{"compound": "Ir(cyclo[C(CHCH3)CHCHCHCH])(cod) adsorbed on Ir(211)", "system": "cod: 1,5-cyclooctadiene", "method": "rev-vdW-DF2", "shortest Ir(adsorbate)–Ir(surface) bond length [Å]": 2.63, "smallest bond length between C of the adsorbate and Ir of the surface [Å]": 2.11, "longest Ir-C bond length in the adsorbate [Å]": 2.16, "largest C-C bond length inside the adsorbate [Å]": 1.54}